HSE06 predicts that the (100) surface of Sr2CdAs2 (Cmc21) (8.8 Å film) has a calculated smallest direct gap of 0.910 eV.
r²SCAN gives SnGe2 (Imma) a volume of 26.7 Å³/atom.
r²SCAN gives the (100) surface plane of ruthenium monoboride (Immm) (8.7 Å thick film) a mean distance to the nearest neighbour of 1.971 Å, a distance between the film's outermost nuclei of 7.059 Å and a shortest distance between two atoms of 1.805 Å.
evGW@r²SCAN gives RbAlF2Cl2 (P4/mmm) a calculated band gap of 9.51 eV.
r²SCAN+D4 gives a Sb-for-S substitution (Sb(S)) in diindium trisulfide (R-3c) (1 in every 24 substituted) a substitution energy of 2.95 eV.
HISS predicts that a neutral Cu vacancy (V(Cu)) in Ag5CuSn2 (Fmm2) (supercell size: 32 atoms) has a density of states within about 0.4 eV of the Fermi level of 0.248 states/eV per atom.
r²SCAN+rVV10 predicts that LaCoPdP2 (P4/nmm) has a density of states within about 0.2 eV of the Fermi level of 0.380 states/eV per atom.
HSE06 predicts that a neutral O vacancy (next to 1 Cu and 2 Ir) in IrCuO4 (I41md) (24-atom cell, from the pure elements) (remark: doubtful: it includes the strain energy of another functional's geometry) has a defect formation energy of 2.18 eV.
AM05 gives a Sb-for-Sn substitution (Sb(Sn)) in cubic niobium-three-tin (1 in every 8 substituted) (remark: doubtful: it includes the strain energy of another functional's geometry) a substitution energy of -0.49 eV.
r²SCAN+rVV10 predicts that the (11-20) surface plane of RuRhCoAl (P3m1) (4.1 Å thick film) has a net moment of 0.92 μB/atom.
PBEsol predicts that the (100) surface plane of Cd2OSe (Pnma) (12.0 Å thick film) has a surface energy of 0.45 J/m2.
r²SCAN predicts that a neutral Sn vacancy (V(Sn)) in SrAg6Sn2 (P4/mmm) (36-atom cell, μi = μi(pure element)) has a defect formation energy of 1.30 eV.
HSE06 gives the (100) surface plane of Mg4MnSTe4 (I-4) (4.9 Å thick film) a largest spin moment on one atom of 4.574 μB.
PET-MAD-S 1.6 (machine-learned potential) predicts that the (101) surface plane of Mg4AlSn (P4/mmm) (7.7 Å thick film) has a surface energy of 0.52 J/m2.
LDA predicts that the (010) surface plane of Ta3Mo (P2_1/m) (9.2 Å thick film) has a work function of 4.91 eV.
r²SCAN gives Sr2PdSn3 (Fmmm) a lattice constant a of 9.407 Å, a lattice constant b of 9.413 Å and a lattice constant c of 16.29 Å.
r²SCAN gives NaSO2Br (P2_1/m) (remark: doubtful: it relaxed to a cell whose proportions differ from the given one's by over 8%) an energy of formation of -1.39 eV/atom.
HSE06 gives a Li-for-Zn substitution (Li(Zn)) in Pt2PdZn4 (I4/mmm) (1 in every 16 substituted) a substitution energy of -0.15 eV.
PBEsol predicts that the (001) surface of Mg4CuGa (C2/c) (9.5 Å film) has a calculated band gap of 0.00 eV.
r²SCAN+rVV10 gives the (100) surface plane of BaCaPt (P4/nmm) (7.1 Å thick film) a surface energy of 0.59 J/m2.
HSE06 predicts that an In-for-Si substitution (In(Si)) in CrB-type zirconium monosilicide (1 in every 12 substituted) has a density of states within about 0.4 eV of the Fermi level of 0.254 states/eV per atom.
PBEsol predicts that Pb substituting for Mg in MgTi2Sn (P4/mmm) (12.5% Pb) has a density of states within about 0.4 eV of the Fermi level of 0.976 states/eV per atom.
mBEEF predicts that the (11-20) surface of Ni3GeSi (P-6m2) (5.7 Å film) (remark: doubtful: it includes the strain energy of another functional's geometry) has a surface energy of 1.66 J/m2.
r²SCAN+rVV10 predicts that CdHg2SeO6 (P-1) has an energy of formation of -0.82 eV/atom.